{"formula": "Na2Ga2TeSe3", "sg": "C2", "xc": "r2SCAN+D3(BJ)", "calculated band gap [eV]": 2.28}
{"formula": "La2YScO6 (lanthanum yttrium scandium oxide)", "sg": "P-6m2", "xc": "LDA", "calculated band gap [eV]": 1.50}
{"formula": "Hf2S2Se2Te2Zr", "sg": "C2/m", "xc": "HSE06+D3(BJ)", "calculated band gap [eV]": 0.00}
{"formula": "paramontroseite vanadium dioxide", "observed": "VO2 (monoclinic M): band gap 0.7 eV (approximate, insulating low-temperature phase)", "xc": "HSE06", "remark": "doubtful", "calculated band gap [eV]": 1.20}
{"formula": "Ge2S3Se", "sg": "Pm", "case": "-1% biaxial strain in the (100) plane", "xc": "LDA", "calculated band gap [eV]": 0.00}
{"formula": "Cu2CdSiS4", "sg": "Pmn21", "case": "+1.5% uniaxial strain along [010]", "observed": "unstrained Cu2CdSiS4 (wurtz-stannite, Pmn21): band gap 2.45 eV (300 K, indirect)", "xc": "evGW@r2SCAN", "remark": "doubtful: the differences between the cells may be largely numerical noise or rounding", "calculated band gap [eV]": 2.10}
{"formula": "Ga2In3Sb3Te3", "sg": "Pmm2", "xc": "HISS", "calculated band gap [eV]": 1.07}
{"formula": "trigonal BaSi2", "sg": "P-3m1", "case": "-2.4% uniaxial strain along [11-20]", "observed": "unstrained BaSi2 (orthorhombic, BaSi2 type, Pnma): band gap 1.3 eV (300 K, indirect; one of two listed values)", "xc": "HSE06", "calculated band gap [eV]": 0.00}
{"formula": "CuIrSiS4", "sg": "Imma", "xc": "SOGGA", "calculated band gap [eV]": 1.16}
{"formula": "F3LiNa2O3W", "sg": "R3", "xc": "HSE06", "calculated band gap [eV]": 6.16}
{"formula": "Fe-Ir-Rh compound FeIr2Rh", "sg": "I-4m2", "case": "external pressure of 4 GPa", "xc": "mBEEF", "calculated band gap [eV]": 0.00}
{"formula": "Y3InN (yttrium indium nitride)", "sg": "Pm-3m", "case": "biaxially strained by +2.25% in the (001) plane", "xc": "HSE06", "calculated band gap [eV]": 0.00}
{"formula": "Mg2PbS3 (magnesium lead sulfide)", "sg": "P-3m1", "case": "biaxially strained by +2% in the (0001) plane", "xc": "TASK", "calculated band gap [eV]": 2.38}
{"formula": "V-Mo compound VMo2", "sg": "Cmcm", "xc": "SCAN", "calculated band gap [eV]": 0.00}
{"formula": "As2O3", "sg": "P31c", "case": "at 2.5 GPa", "observed": "As2O3 (phase not stated) at ambient pressure: band gap 4.0 eV", "xc": "HSE06", "calculated band gap [eV]": 3.87}
{"formula": "Sr3BaO4 (strontium barium oxide)", "sg": "Pm-3m", "xc": "r2SCAN", "calculated band gap [eV]": 2.93}
{"formula": "Ti-Mo-Al compound Ti3Mo3Al2", "sg": "Pmm2", "case": "lattice fixed to that of W3Mo3Al2", "xc": "HSE06", "calculated band gap [eV]": 0.00}
{"formula": "Al4As4BN", "sg": "R3m", "xc": "mBEEF", "calculated band gap [eV]": 0.28}
{"formula": "VS2", "sg": "R-3m", "case": "+0.8% biaxial strain in the (0001) plane", "xc": "LDA (VWN)", "calculated band gap [eV]": 0.00}
{"formula": "Ag2S", "sg": "Cmcm", "observed": "Ag2S (α, acanthite, P21/c): band gap 0.9 eV (300 K, direct)", "xc": "GW (G₀W₀@r2SCAN)", "calculated band gap [eV]": 1.90}
{"formula": "GaAl2PAs2", "sg": "P3m1", "case": "+2.4% biaxial strain in the (0001) plane, other dimensions held", "xc": "GLLB-SC", "calculated band gap [eV]": 1.89}
{"formula": "Ga2PSb", "sg": "Cm", "xc": "PBEsol", "calculated band gap [eV]": 0.00}
{"formula": "Mo-Cu-Au compound MoCu2Au2", "sg": "P-3m1", "case": "lattice fixed to that of MoPd2Au2", "xc": "HSE06", "calculated band gap [eV]": 0.00}
{"formula": "HLuOSe", "sg": "P2_1/m", "xc": "r2SCAN+D3(BJ)", "calculated band gap [eV]": 2.59}
{"formula": "LaFClI", "sg": "R3m", "xc": "HSE06+D3(BJ)", "calculated band gap [eV]": 4.11}
{"formula": "BaSrCl4 (barium strontium chloride)", "sg": "P4/mmm", "xc": "r2SCAN50", "calculated band gap [eV]": 9.22}
{"formula": "Al2Ga2P3Sb", "sg": "P3m1", "xc": "PBE0", "calculated band gap [eV]": 1.14}
{"formula": "TaTiNi2Ge4", "sg": "P4mm", "case": "at 10 GPa", "xc": "PBEsol+SOC", "calculated band gap [eV]": 0.00}
{"formula": "Cd3S2Se", "sg": "R3m", "xc": "r2SCAN+rVV10", "calculated band gap [eV]": 1.13}
{"formula": "Nb-Pt-Ag compound NbPtAg4", "sg": "F-43m", "xc": "r2SCAN", "calculated band gap [eV]": 0.00}
{"formula": "LaMoN3", "sg": "Pmc21", "case": "+0.8% uniaxial strain along [010]", "xc": "r2SCAN", "calculated band gap [eV]": 1.09}
{"formula": "Cs2LiBiCl6 (cesium lithium bismuth chloride)", "sg": "Fm-3m", "xc": "WC", "calculated band gap [eV]": 3.50}